Computed values

Crystal; Functional; Remark; Result
individual Cu adatom on Ru(0001) in the presence of 0.25 ML of coadsorbed N; transition-state theory on PBEsol; "not checked against measurements; the added element's arrangement is assumed"; "hop frequency per pathway in the easiest direction at 25 °C 5.3e+09 s⁻¹; hop frequency per pathway in the easiest direction at 100 °C 1.7e+10 s⁻¹; hop frequency per pathway in the easiest direction at 250 °C 6.8e+10 s⁻¹"
single Ru atom adsorbed on the Cu(100) surface at a biaxial tensile strain of 3%; transition-state theory on RPBE with r²SCAN+rVV10's prefactor; "not checked against measurements; the adatom is metastable, as it's lower once it enters or rearranges the surface"; "hop frequency per pathway in the easiest direction at 25 °C 0.027 s⁻¹; hop frequency per pathway in the easiest direction at 100 °C 19 s⁻¹; hop frequency per pathway in the easiest direction at 250 °C 33000 s⁻¹; hop frequency per pathway in the easiest direction at 400 °C 2e+06 s⁻¹"
a single Co adatom on Ni(111) under 1.5% of biaxial compression; transition-state theory on RPBE; "not checked against measurements; only a scale, as the barrier is under 3 kT"; "hop frequency per pathway in the easiest direction at 100 °C 1.5e+11 s⁻¹; hop frequency per pathway in the easiest direction at 250 °C 3.3e+11 s⁻¹; hop frequency per pathway in the easiest direction at 400 °C 5.2e+11 s⁻¹"
isolated Cu adatom on Ir(111); transition-state theory on r²SCAN+rVV10; this method missed its lab check on barriers; "hop frequency per pathway in the easiest direction at 25 °C 3.7e+09 s⁻¹; hop frequency per pathway in the easiest direction at 100 °C 1.3e+10 s⁻¹; hop frequency per pathway in the easiest direction at 250 °C 5.8e+10 s⁻¹"
single Cu adatom on Mo(110) with Si in a quarter of its top layer; transition-state theory on PBEsol with r²SCAN+rVV10's prefactor; "not checked against measurements; the added element's arrangement is assumed"; "hop frequency per pathway in the easiest direction at 25 °C 580000 s⁻¹; hop frequency per pathway in the easiest direction at 100 °C 1.3e+07 s⁻¹; hop frequency per pathway in the easiest direction at 250 °C 4.3e+08 s⁻¹; hop frequency per pathway in the easiest direction at 400 °C 3.1e+09 s⁻¹"
isolated Cu adatom on W(100); transition-state theory on r²SCAN+rVV10; "this method missed its lab check on barriers; the slab's magnetism may be an artefact"; "hop frequency per pathway in the easiest direction at 25 °C 0.51 s⁻¹; hop frequency per pathway in the easiest direction at 100 °C 190 s⁻¹; hop frequency per pathway in the easiest direction at 250 °C 170000 s⁻¹; hop frequency per pathway in the easiest direction at 400 °C 7.3e+06 s⁻¹"
single Co atom adsorbed on the Ta(110) surface at a biaxial tensile strain of 3%; transition-state theory on PBEsol with r²SCAN+rVV10's prefactor; "not checked against measurements; functionals disagree on its spin"; "hop frequency per pathway in the easiest direction at 25 °C 54 s⁻¹; hop frequency per pathway in the easiest direction at 100 °C 7800 s⁻¹; hop frequency per pathway in the easiest direction at 250 °C 2.3e+06 s⁻¹; hop frequency per pathway in the easiest direction at 400 °C 5.2e+07 s⁻¹"
isolated Ir adatom on Rh(111); transition-state theory on r²SCAN+rVV10 with PBEsol's prefactor; "this method missed its lab check on barriers; functionals disagree on its spin; the slab's magnetism may be an artefact"; "hop frequency per pathway in the easiest direction at 25 °C 9.8e+08 s⁻¹; hop frequency per pathway in the easiest direction at 100 °C 4.6e+09 s⁻¹; hop frequency per pathway in the easiest direction at 250 °C 2.6e+10 s⁻¹; hop frequency per pathway in the easiest direction at 400 °C 7e+10 s⁻¹"
a single Ir adatom on fcc Co(100); transition-state theory on RPBE; the same calculation in r2SCAN+rVV10 missed its lab check on barriers; "hop frequency per pathway in the easiest direction at 25 °C 2.4e-05 s⁻¹; hop frequency per pathway in the easiest direction at 100 °C 0.062 s⁻¹; hop frequency per pathway in the easiest direction at 250 °C 480 s⁻¹; hop frequency per pathway in the easiest direction at 400 °C 68000 s⁻¹"
single W adatom on diamond(111), with one H on each top C atom; transition-state theory on r²SCAN+rVV10; "this method missed its lab check on barriers; a lower site between the capping atoms may have been missed; the prefactor is assumed, and may be tenfold off; only a scale, as the barrier is under 3 kT"; "hop frequency per pathway in the easiest direction at 25 °C 5.3e+12 s⁻¹; hop frequency per pathway in the easiest direction at 100 °C 6.9e+12 s⁻¹; hop frequency per pathway in the easiest direction at 250 °C 1e+13 s⁻¹; hop frequency per pathway in the easiest direction at 400 °C 1.3e+13 s⁻¹"